Simulation summary

At the r2SCAN meta-GGA level, AgTa2F11 (Ibam) shows an energy offset between the first and second valence bands of 0.00 eV.
According to r²SCAN+rVV10, ZnPt(NH3)4(C2O4)2·4H2O (Immm) has an energy offset between the first and second valence bands of 0.14 eV.
According to r2SCAN meta-GGA, Ba2Ca2OSe2F2 (I4/mmm) has an energy offset between the first and second valence bands of 0.00 eV.
According to r²SCAN+rVV10, Ac2TeS2 (P-3m1) has an energy offset between the first and second valence bands of 0.22 eV.
According to r2SCAN meta-GGA, CuNbS3 (Pnma) has an energy offset between the first and second valence bands of 0.00 eV.
At the r²SCAN+rVV10 level, C13H14ClN3O3 (P-1) shows an energy offset between the first and second valence bands of 0.01 eV.
According to r²SCAN+rVV10, TlGeS2 (Pnma) has an energy offset between the first and second valence bands of 0.15 eV.
According to r²SCAN+rVV10, C13H16F3NO (P-1) has an energy offset between the first and second valence bands of 0.00 eV.
At the r2SCAN meta-GGA level, BaInF5 (P21/c) shows an energy offset between the first and second valence bands of 0.00 eV.
At the r²SCAN+rVV10 level, CsPt2S3 (R-3m) shows an energy offset between the first and second valence bands of 0.09 eV.
According to r²SCAN+rVV10, Cs2AgLaBr6 (Fm-3m) has an energy offset between the first and second valence bands of 0.00 eV.
At the r2SCAN meta-GGA level, LiCe2Ag3S6 (C2/m) shows an energy offset between the first and second valence bands of 0.18 eV.
At the r2SCAN meta-GGA level, RhSi2O(PO4)3 (P321) shows an energy offset between the first and second valence bands of 0.08 eV.
According to r2SCAN meta-GGA, Ba3MgPtO6 (R-3c) has an energy offset between the first and second valence bands of 0.00 eV.
According to r²SCAN+rVV10, NdSmCl3 (C2/m) has an energy offset between the first and second valence bands of 0.24 eV.
According to r²SCAN+rVV10, Rb2KRhCl6 (P-3m1) has an energy offset between the first and second valence bands of 0.00 eV.